How well do first-principles methods describe CsFeF4 (P4/nmm)?

Néel temperature: expt.: 160 K | calculated: r²SCAN+U fit to orders, Monte Carlo 173 K; r²SCAN linear response, Monte Carlo 215 K